Formula, Method, Remark, Activation barrier from the separately adsorbed reactants [eV]
reaction Ti(CH3)2Cp2* + H* → Ti(CH3)Cp2* + CH4* on Si/Ti-terminated Ti5Si3(0001), r2SCAN+rVV10//rev-vdW-DF2, "the same calculation in rev-vdW-DF2 missed its lab check; run without spin, with rev-vdW-DF2's change with spin added; the program warned about an electronic state", 2.53